Cu(O$_{2}$)F (space group C222$_{1}$) by r2SCAN+rVV10 => absorption of a small sphere in water (400 to 700 nm) 43 μm²/μm³, absorption of a small sphere in water (700 to 1350 nm) 8.5 μm²/μm³
Hf$_{2}$Co$_{2}$In (space group Immm) by r2SCAN => interband ε2 (0.5 eV) 56, interband ε2 (0.75 eV) 43, interband ε2 (1 eV) 36, interband ε2 (1.25 eV) 30, interband ε2 (1.5 eV) 29, interband ε2 (2 eV) 20
RuAl14 (space group P42/mnm) by r2SCAN => unscreened plasma energy of free electrons 4.51 eV, lowest plasmon 16.82 eV, plasmonic quality −ε1/ε2 at 633 nm 0.97, sunlight absorbed by an opaque piece 19 %, daylight through a 10 nm film 9 %, width of hyperbolic range 0.00 eV
InGa2MoO6 (space group C2/c) by r2SCAN+U => electrons per atom (filled shells, Ga 4p) 0.8, band centre from the valence band top (filled shells, Ga 4p) -4.90 eV, electrons per atom (filled shells, Mo 4d) 4.0, band centre from the valence band top (filled shells, Mo 4d) -2.62 eV, electrons per atom (filled shells, O 2p) 5.0, band centre from the valence band top (filled shells, O 2p) -3.91 eV
Fe$_{13}$Ge$_{2}$ (space group P$\bar{1}$) by r2SCAN => bulk modulus 160 GPa
MnIn$_{2}$Se$_{2}$S$_{2}$ (space group R3m) by r2SCAN+rVV10 => plasma frequency 0.47 eV, rms Fermi velocity 2.47 ×10⁵ m/s, resistivity times mean free path 723 ×10⁻¹⁶ Ω m², lowest plasma frequency 0.46 eV, highest plasma frequency 0.48 eV, resistivity times mean free path along best axis 607 ×10⁻¹⁶ Ω m²
Ba$_{3}$Zn$_{9}$Ga$_{2}$ (space group Immm) by r2SCAN => mean Bader basin volume (Ba) 28.8 Å³, mean Bader basin volume (Zn) 22.5 Å³, mean Bader basin volume (Ga) 20.7 Å³
Ba$_{3}$Sr$_{7}$In$_{4}$ (space group C2/m) by r2SCAN => states at the Fermi level per eV per atom of its element (Ba 5d) 0.46, states at the Fermi level per eV per atom of its element (Sr 4d) 0.42, states at the Fermi level per eV per atom of its element (In 5s) 0.008, states at the Fermi level per eV per atom of its element (In 5p) 1.09
V$_{6}$O$_{5}$F$_{19}$ (space group P1) by r2SCAN+U+rVV10 => hole mass (along a) 9.7 m_e
Tm2AlSi2 (space group Immm) by r2SCAN => resistivity times mean free path along worst axis 25.5 ×10⁻¹⁶ Ω m²
RbLiUS$_{3}$ (space group Cmcm) by r2SCAN+rVV10 => mean Bader basin volume (Rb) 27.7 Å³, mean Bader basin volume (Li) 3.3 Å³, mean Bader basin volume (U) 19.9 Å³, mean Bader basin volume (S) 33.6 Å³
SrNi$_{4}$Si$_{4}$ (space group P4$_{2}$/nmc) by r2SCAN => electrons per atom (filled shells, Ni 3d) 8.9, band centre from the Fermi level (filled shells, Ni 3d) -2.46 eV, electrons per atom (filled shells, Si 3p) 3.1, band centre from the Fermi level (filled shells, Si 3p) -4.11 eV